Calculated properties

Within DFT (r2SCAN), Pt3Be on amorphous ZrO2 (remark: a learned potential made the glass) is found to have a work function of the parted electrode of 4.99 eV and a unrelaxed work of separation of 2.05 J/m².